Simulation summary

At the rev-vdW-DF2//r2SCAN+rVV10 level, the reaction Ga(acnac)* + F* + Hacnac(g) → Ga(acnac)2* + HF(g) (acnac = 4-iminopent-2-en-2-olate) at a top Ga atom (originally bonded to 3 F and 2 O) on fluorinated β-Ga2O3(010), with 11.6 F per nm² (1.37 nm² cell) (remark: not checked against measurements; a state may be metastable; the surface is metastable, as it has a lower form) shows a ΔE of ligand uptake of -0.21 eV.